[WC] TaZrCSi (space group R3m), in the unit cell of TiTaCSi: density of states within about 0.2 eV of the Fermi energy = 0.534 states/eV per atom, ⟨v_F⟩ = 4.884 10⁵ m/s
[PBE] AlSb (space group P6₃/mmc): enthalpy of formation = 0.02 eV per atom [lab value: AlSb (F-43m): formation enthalpy -50.4 kJ/mol (298 K)]
[PBE] face-centered cubic Re: bulk modulus B = 364 GPa [lab value: Re (P63/mmc): bulk modulus 372 GPa (298 K, isothermal)]
[PBE] AlCo (space group R-3m), -1% equibiaxial strain in (0001): (0001) out-of-plane strain = 0.462 %
[PBE+D3(BJ)] ReMoS₂Se₂ (space group P3m1): enthalpy of formation = -0.54 eV per atom
[PBEsol] NbWV2O8 (space group P2/m): density of states within about 0.4 eV of the Fermi energy = 0.511 states/eV per atom, spin polarization ratio near the Fermi energy = 66.65 %, highest spin magnetic moment among all atomic sites = 1.602 Bohr magnetons
[AM05] Ga₂InAlSb₄ (space group P-4m2), -1.5% equibiaxial strain in (100): strain-induced change in total energy = 4.504 meV/atom, average in-plane stress (tensile positive) = -1.592 GPa
[PET-OMAD-S (machine-learned potential)] VGaMg₂P₄ (space group I-4), -1% equibiaxial strain in (100) (remark: without LO-TO splitting): highest optical phonon frequency at Γ = 424 cm^-1